DFT results

Cu2BeTiTe4 in No. 111 | HSEsol | calculated least direct gap: 1.87 eV | calculated band gap with spin-orbit coupling: 1.62 eV | density: 5.77 g/cm³ | energy above competing phases: 21 meV/atom
K2Pb(OH)6 in R-3 | HSE06 | calculated least direct gap: 3.81 eV
NiMn2TiO6 in No. 148 | r2SCAN+U | calculated least direct gap: 1.08 eV
K2Mg2AsP in Pmma | HSE06 | calculated least direct gap: 2.22 eV | calculated band gap with spin-orbit coupling: 2.13 eV | density: 2.48 g/cm³ | energy above competing phases: 1 meV/atom